Computed values

When alpha-zinc phosphide [P42/nmc] (+3% (100) biaxial strain) is calculated with PBEsol, the lattice constant c is 11.56 Å, the density is 4.589 g/cm³, the mean distance to the nearest neighbour is 2.360 Å, the shortest distance from P to its first shell of neighbours is 2.308 Å, the longest distance from P to its first shell of neighbours is 2.629 Å and the strain normal to the (100) plane is -1.724 %. In experiments on unstrained Zn3P2 (D5_9, P42/nmc), a = 8.089, c = 11.407 Å. In experiments on unstrained Zn3P2 (tetragonal D5_9 type, P42/nmc), the density is 4.55 g/cm³. We ran optB88-vdW on rhombohedral intermetallic PtNi6 [R-3m] (FM spin arrangement) (remark: doubtful: it includes the strain energy of another functional's geometry) and found that its energy of formation is 0.0 eV per atom. We ran r2SCAN on w-BN [P63mc] (-2.25% biaxial strain in the (0001) plane) and found that its lowest optical phonon at the zone centre (negative if imaginary) is 489.5 cm⁻¹. We ran PBE on cubic SZO [Pm-3m] (P = 5 GPa) and found that its lowest optical phonon at the zone centre (negative if imaginary) is -74.38 cm⁻¹. When an ultrathin sheet of gallium(II) sulfide is calculated with HSE06@PBE, the electron affinity is 3.5 eV. We ran PBE+D3 on tetragonal copper indium aluminum telluride Cu2InAlTe4 [I-4] and found that its calculated band gap is 0.4 eV. We ran PBEsol on cubic intermetallic CoTi2 [Fm-3m] and found that its density of states within about 0.2 eV of the Fermi level is 0.966 states/eV per atom. We ran r²SCAN+rVV10 on WMo3S4Se4 [P3m1] (-2% biaxial strain in the (0001) plane) and found that its mean electron mass is 0.57 electron masses. We ran PBE on trigonal Cd3Be3SSe5 [P3m1] and found that its mean electron mass is 0.15 electron masses. We ran LDA on monoclinic MnMgCl2Br2 [C2/m] (remark: doubtful) and found that its mean electron mass is 1.32 electron masses. When hexagonal molybdenum phosphide (-0.8% (0001) biaxial strain) is calculated with PBE, the lowest optical phonon at the zone centre (negative if imaginary) is 400.2 cm⁻¹. We ran PBEsol on rhombohedral iridium nickel silicide IrNiSi4 [R-3m] (P = 2 GPa) and found that its calculated band gap is 0.0 eV. We ran r2SCAN on trigonal Ce2NAs [P3m1] and found that its calculated band gap is 0.0 eV. We ran PBEsol on Na2ZnHfO4 [C2/m] (+2.4% shear strain between [010] and [100]) (remark: without LO-TO splitting) and found that its top optical phonon is 604 cm⁻¹. We ran PBEsol on AgCu4NiSn2 [Amm2] (-0.5% biaxial strain in the (100) plane) and found that its longest distance from Ni to its first shell of neighbours is 2.842 Å and its strain normal to the (100) plane is 0.514 %. When TiZr2N3 [P-3m1] is calculated with PET-OMat-S (machine-learned potential), the energy of formation is -1.8 eV per atom. We ran PBEsol on trigonal Cu2ClI [P3m1] and found that its energy of formation is -0.3 eV per atom. When orthorhombic SnSi2O6 [C222] is calculated with SevenNet-0 (machine-learned potential), the volume is 17 Å³ per atom. We ran PBE on Al3AsSb2 [Imm2] (-2% biaxial strain in the (001) plane) and found that its lattice constant a is 4.206 Å, its lattice constant b is 12.61 Å, its lattice constant c is 6.169 Å, its density is 4.055 g/cm³, its mean distance to the nearest neighbour is 2.544 Å and its shortest distance from Sb to its first shell of neighbours is 2.658 Å. We ran PBE+D3(BJ) on monoclinic indium gallium aluminum oxide InGa2AlO6 [Cm] and found that its calculated smallest direct gap is 2.492 eV. We ran PBE on rhombohedral magnesium selenide [R3m] and found that its calculated band gap is 2.5 eV. Experimentally, MgSe (zinc blende, F-43m) has a band gap of 4.05 eV (300 K). We ran PBE+D4+U on Mg3S2Se [I-4m2] (remark: without LO-TO splitting) and found that its top optical phonon is 374 cm⁻¹. When Ruddlesden–Popper Sr3Ti2O7 [I4/mmm] (+2% biaxial strain in (001), no Poisson relaxation) is calculated with rigid-ion Morse (force field), the energy relative to the unstrained cell is 9.174 meV/atom and the mean in-plane stress, positive in tension is 5.279 GPa. We ran PET-OMAD-S (machine-learned potential) on tetragonal barium hafnium zirconium phosphide Ba2HfZrP4 [P4mm] (+2% (001) biaxial strain) and found that its energy relative to the unstrained cell is 8.944 meV/atom and its mean in-plane stress, positive in tension is 2.555 GPa. When orthorhombic hafnium tungsten oxide HfWO5 [Pmm2] is calculated with HSE06@PBE, the calculated band gap is 2.8 eV. We ran PBE on rhombohedral intermetallic Fe4Pt [R-3m] and found that its volume is 13 Å³ per atom. We ran rev-vdW-DF2 on hexagonal MoSeTe [P-6m2] (+1.2% (0001) biaxial strain) and found that its strain normal to the (0001) plane is -0.592 %. When trigonal intermetallic PtCuAl3 [P3m1] (+2% (0001) biaxial strain) is calculated with PBE, the lowest optical phonon at the zone centre (negative if imaginary) is 93.60 cm⁻¹. When tetragonal Ge3Sn [P-4m2] is calculated with PBEsol (remark: without LO-TO splitting), the top optical phonon is 262 cm⁻¹. When hcp Fe [P63/mmc] (+2.25% biaxial strain in the (10-10) plane, other dimensions held) is calculated with PBE (remark: doubtful), the mean distance to the nearest neighbour is 2.446 Å, the shortest distance from Fe to its first shell of neighbours is 2.446 Å and the longest distance from Fe to its first shell of neighbours is 2.514 Å. When rhombohedral InGaPSb [R3m] ([0001] axis strained uniaxially by -1.6%) is calculated with PBE+D3(BJ), the calculated band gap is 0.0 eV. When cuprostibite (dicopper antimonide) is calculated with r2SCAN, the density of states within about 0.2 eV of the Fermi level is 0.271 states/eV per atom.